Ti(CH3)Cl3 on Al-terminated γ-TiAl(110) with 8.8 Cl nm⁻² preadsorbed, surface cell area 1.37 nm²; rev-vdW-DF2 (remark: the surface itself rearranges; the layer rearranges into a lower form than its reference; an adsorbed state may be short-lived; the search may have missed a lower arrangement of the layer; may include a further rebuilding of the surface; the layer is metastable); titanium–carbon bond length in the adsorbate: 2.04 angstrom; carbon–hydrogen bond length in the adsorbate: 1.10 angstrom; longest Ti-Cl bond length in the adsorbate: 2.21 angstrom